{"compound": "Ge5Si3", "space_group": "Cm, No. 8", "system": "+1% biaxial strain parallel to (010)", "method": "Tersoff (force field)", "remark": "without LO-TO splitting", "highest optical phonon frequency at Γ [cm⁻¹]": 433}